Task: estimate the DFT-HSE06 result for ordered InP<sub>0.5</sub>As<sub>0.5</sub>(110) [P4/mmm, #123] (11.1 Å slab).
Answer: calculated band gap 0.00 eV

Experiment gives TiBaO3 (phase not stated) an electron affinity of 3.82 eV (conduction band minimum relative to vacuum).
Q: What does r2SCAN+D3(BJ)-ATM give for TiBaO<sub>3</sub>(001) [C2/c, #15] (11.9 Å slab)?
A: The CBM depth below vacuum is 1.37 eV.

Task: estimate the PET-OMat-S+D3(BJ) (machine-learned potential) result for the (10-11) surface of KCaBr3 [R-3] (12.5 Å film).
Answer: specific surface energy 0.31 J/m2

Task: estimate the DFT (LDA) result for LiNbO3-type SnMgO<sub>3</sub>(11-20) (5.3 Å slab).
Answer: ionization potential 6.44 eV

Q: What does DFT-HSE06 give for substitutional Al on the Si site (next to 3 Co and 1 Ni) in NiCoTaSi<sub>3</sub> [R3m, #160] (on 1 of 12 sublattice sites)?
A: The near-Fermi-level density of states (DOS, window half-width ≈ 0.4 eV) is 0.127 states/eV per atom.

Task: estimate the DFT-PBEsol result for substitutional In on the Pd site (4-fold site) in Pd<sub>3</sub>IrSc<sub>2</sub>Si<sub>4</sub> [C222, #21] (on 1 of 9 sublattice sites) (remark: doubtful).
Answer: substitution energy E<sub>sub</sub> 2.44 eV

Task: estimate the DFT-HSE06 result for a thin film exposing the (10-10) face of Ga<sub>2</sub>Cu<sub>3</sub>Pd<sub>4</sub> (approximately 7 Å thick, indexed in the ordered unit cell, with Ag on the outermost Cu sites).
Answer: calculated band gap 0.00 eV

Q: What does DFT-r2SCAN give for Ni<sub>4</sub>Pd<sub>3</sub>Co<sub>2</sub>(001) [C2/m, #12] (22.0 Å slab)?
A: The near-Fermi-level density of states (DOS, window half-width ≈ 0.2 eV) is 0.947 states/eV per atom, the spin polarization P close to the Fermi level is -73.93 % and the maximum local spin moment is 2.250 μB.

Task: estimate the DFT-PBEsol result for substitutional Sn on the Zr site in Zr<sub>2</sub>Hf<sub>3</sub>C<sub>2</sub>N<sub>3</sub> [C2/m, #12] (on 1 of 6 sublattice sites).
Answer: near-Fermi-level density of states (DOS, window half-width ≈ 0.4 eV) 0.242 states/eV per atom

Q: What does DFT-HSE06 give for a neutral Sn vacancy (site 2 of 2) in SnHfO<sub>4</sub> [Pmmm, #47] (24 atoms per supercell, pure elements as reference) (remark: doubtful: it includes the strain energy of another functional's geometry)?
A: The formation enthalpy is 13.56 eV.

Q: What does DFT-HSE06 give for a neutral Se-on-S antisite in ordered PbS<sub>0.375</sub>Se<sub>0.125</sub>Te<sub>0.5</sub> [R-3m, #166] (32-site supercell)?
A: The calculated width of the largest electronic gap close to E<sub>F</sub> is 0.941 eV and the calculated HOMO-LUMO gap is 0.941 eV.

Task: estimate the DFT-HSE06 result for a neutral Co vacancy (6-fold site) in Co<sub>5</sub>Nb [F-43m, #216] (supercell size: 24 atoms, chemical potential limit: Nb-rich) (remark: doubtful: it includes the strain energy of another functional's geometry).
Answer: formation enthalpy 0.27 eV

Q: What does PET-MAD-S 1.6 (machine-learned potential) give for Mo<sub>3</sub>Nb<sub>3</sub>Si<sub>2</sub> [R32, #155]?
A: The V/N is 15.5 Å³ per atom.

Task: estimate the DFT-r2SCAN result for AgCuAl4 [P3m1].
Answer: V/N 15.4 Å³ per atom

Q: What does DFT-PBEsol give for Cu<sub>2</sub>Y<sub>2</sub>O<sub>2</sub>SeS [Imma, #74]?
A: The V/N is 15.2 Å³ per atom.

Task: estimate the DFT-PBEsol result for Sr<sub>4</sub>Te<sub>3</sub>(10-11) [R-3m, #166] (11.9 Å slab).
Answer: vacuum work function 2.96 eV